PET-OMAD-S+D3(BJ) (machine-learned potential) predicts that AlSeCl (P3m1, trigonal) has a highest zone-center phonon frequency of the computed cell of 559.9 1/cm.

hybrid DFT (HSE06) gives SRO (SrRuO3) (I4/mcm, tetragonal) (biaxially strained by +1% in the (110) plane, cell otherwise fixed) a theoretical bandgap of 0.00 eV. Measurements on unstrained SrRuO3 (phase not stated) find a band gap of 0 eV (metallic, no gap).

optB88-vdW predicts that NbTaHfC2 (Imm2, orthorhombic) (ε_biax = +1% in the (001) plane) has an average DOS within approximately ±0.2 eV of the Fermi level of 0.327 states/eV per atom.

B1WC predicts that Na3TeF (Pm-3m, cubic) has a theoretical smallest valence-to-conduction band gap at the same k-point of 3.533 eV.